First-principles data

crystal	space group	case	theory	remark	integrated spin density summed over all N sites [electrons]	integrated spin density summed over all Si sites [electrons]	integrated spin density summed over all Sn sites [electrons]
β-Si3N4	P63/m	Sn on Si's site, charge -1, spin 1/2, about Cs symmetry	r2SCAN on HSE06 geometries	this charge is never the stable one	0.55	0.05	0.40